Calculated properties

A neutral P vacancy (V_P) in triclinic In4N2PSb (P1) (calculated in a cell of 32 atoms) was studied in DFT (PBE), where its density of states within about 0.4 eV of the Fermi level equals 0.154 states/eV per atom.
An In dopant on a Sn site (In_Sn) in a sheet of SnO (doped with 25% indium) was studied in DFT (PBEsol) (remark: doubtful: the average over energy may be far from the value at the Fermi level itself, and can even change the other way), where its density of states within about 0.4 eV of the Fermi level equals 0.356 states/eV per atom.
Within DFT (PBEsol), a Sb dopant on a Sn site (Sb_Sn) (next to 1 Si and 3 Sn) in monoclinic Sn2Si3 (C2/m) (1 of 12 replaced) is found to have a density of states within about 0.4 eV of the Fermi level of 0.190 states/eV per atom.
Within revPBE, a neutral Al vacancy (V_Al) in tetragonal AlCu (P4/mmm) (calculated in a cell of 32 atoms) is found to have a density of states within about 0.4 eV of the Fermi level of 0.276 states/eV per atom.
Within TPSS, tetragonal CoNiAl2 (P4/mmm) is found to have a density of states within about 0.4 eV of the Fermi level of 0.439 states/eV per atom, a spin polarisation near the Fermi level of 18.23 % and a largest spin moment on one atom of 0.592 μB.
Within PBE+D3(BJ), a neutral Hg-on-Mg antisite (Hg_Mg) (5-fold site) in hexagonal Mg5Hg3 (P6_3/mcm) (calculated in a cell of 32 atoms) is found to have a density of states within about 0.4 eV of the Fermi level of 0.287 states/eV per atom.
orthorhombic MnFeCo2B2 (Fmm2) was studied in DFT (PBE), where its density of states within about 0.4 eV of the Fermi level equals 0.800 states/eV per atom, its spin polarisation near the Fermi level equals -12.91 % and its largest spin moment on one atom equals 1.632 μB.
Sr2SnBiP2 (P4mm) was studied in r²SCAN+SOC, where its density of states within about 0.4 eV of the Fermi level equals 0.221 states/eV per atom.
Hf2ZrTi2N5 (I4/mmm) was studied in DFT-LDA, where its density of states within about 0.4 eV of the Fermi level equals 0.350 states/eV per atom.
Be4NiSi (F-43m) was studied in DFT (PBEsol) (remark: doubtful), where its density of states within about 0.4 eV of the Fermi level equals 0.255 states/eV per atom.
Within DFT (PBE), a neutral Si vacancy (V_Si) in rhombohedral LaPt2Si (R-3m) (calculated in a cell of 32 atoms) is found to have a density of states within about 0.4 eV of the Fermi level of 0.503 states/eV per atom.
Within DFT (PBEsol), Zn substituting for Pd in B2 MnPd (Pm-3m) (1 in 16) is found to have a density of states within about 0.4 eV of the Fermi level of 0.629 states/eV per atom, a net spin moment of the cell of 0.000 μB and a largest spin moment on one atom of 3.765 μB.
Within r2SCAN meta-GGA, a neutral N interstitial in Y3Pd4 (R-3) (28-atom cell) is found to have a density of states within about 0.4 eV of the Fermi level of 0.444 states/eV per atom.
Within r2SCAN meta-GGA, h-TiAl2 is found to have a density of states within about 0.4 eV of the Fermi level of 0.443 states/eV per atom.
trigonal TaSi2C3 (P3m1) was studied in DFT (PBE), where its density of states within about 0.4 eV of the Fermi level equals 0.315 states/eV per atom.
Within DFT (PBEsol), tetragonal TiNiSi2 (P4/mmm) is found to have a density of states within about 0.4 eV of the Fermi level of 0.507 states/eV per atom, a shear modulus (Hill average) of 53.39 GPa, a Young's modulus (Hill average) of 145.1 GPa, an elastic constant C11 of 215.5 GPa, an elastic constant C12 of 174.8 GPa and an elastic constant C13 of 118.3 GPa.
Within RPBE, a Si dopant on a Ga site (Si_Ga) (4-fold site) in cubic Pt3Ga7 (Im-3m) (1 of 28 replaced) is found to have a density of states within about 0.4 eV of the Fermi level of 0.222 states/eV per atom.
Within GFN1-xTB (tight binding), an In dopant on a Mo site (In_Mo) in hexagonal NbWMo2S8 (P-6m2) (1 of 8 replaced) (remark: doubtful: it relaxed to a cell whose proportions differ from the given one's by over 8%) is found to have a density of states within about 0.4 eV of the Fermi level of 0.389 states/eV per atom.
Within DFT (PBEsol), a Pd dopant on a Co site (Pd_Co) in hexagonal RhCo (P-6m2) (doped with 12.5% palladium) is found to have a density of states within about 0.4 eV of the Fermi level of 1.246 states/eV per atom, a spin polarisation near the Fermi level of -17.11 %, a net spin moment of the cell of 18.71 μB and a largest spin moment on one atom of 1.973 μB.
Within DFT (PBEsol), a neutral native Nb interstitial (Nb_i) in trigonal Ti3NbAl2C2 (P3m1) (calculated in a cell of 32 atoms) is found to have a density of states within about 0.4 eV of the Fermi level of 0.475 states/eV per atom.
trigonal Ge2SbGaTe5 (P3m1) was studied in r2SCAN meta-GGA, where its density of states within about 0.4 eV of the Fermi level equals 0.341 states/eV per atom.
Within r2SCAN meta-GGA, Sn substituting for As in ZrCuSiAs (P4/nmm) (1 in 8) is found to have a density of states within about 0.4 eV of the Fermi level of 0.196 states/eV per atom.
Within DFT (PBEsol), a Nb dopant on a Mo site (Nb_Mo) in orthorhombic WMo (Cmmm) (doped with 12.5% niobium) is found to have a density of states within about 0.4 eV of the Fermi level of 0.510 states/eV per atom.
monoclinic CuAl3 (C2/m) was studied in DFT (PBEsol), where its density of states within about 0.4 eV of the Fermi level equals 0.337 states/eV per atom.
Within WC, CSi5 (P-6m2) is found to have a density of states within about 0.4 eV of the Fermi level of 0.143 states/eV per atom.
Au (Fm-3m) was studied in DFT (PBEsol), where its density of states within about 0.4 eV of the Fermi level equals 0.284 states/eV per atom.
rocksalt ThN was studied in PBEsol+SOC, where its density of states within about 0.4 eV of the Fermi level equals 0.453 states/eV per atom.
Mg substituting for Cd in hcp Cd (P63/mmc) (under +2% of biaxial strain in the (0001) plane, 1 in 36) was studied in DFT (PBEsol) (remark: doubtful), where its density of states within about 0.4 eV of the Fermi level equals 0.330 states/eV per atom.
Ge substituting for Si (next to 2 Co, 2 Ni and 6 Si) in CoNi3Si8 (Cmmm) (6.25% Ge) was studied in AM05, where its density of states within about 0.4 eV of the Fermi level equals 0.220 states/eV per atom.
A neutral Si vacancy (V_Si) (5-fold site) in tetragonal ThRhSi3 (I4mm) (calculated in a cell of 25 atoms) was studied in r2SCAN meta-GGA, where its density of states within about 0.4 eV of the Fermi level equals 0.390 states/eV per atom.
A neutral C vacancy (V_C) in cubic In4CN3 (Pm-3m) (calculated in a cell of 32 atoms) was studied in DFT (PBEsol), where its density of states within about 0.4 eV of the Fermi level equals 0.149 states/eV per atom.
A neutral Si vacancy (V_Si) (site 2 of 2) in trigonal MoSiC2 (P3m1) (calculated in a cell of 32 atoms) was studied in DFT (PBE), where its density of states within about 0.4 eV of the Fermi level equals 0.439 states/eV per atom.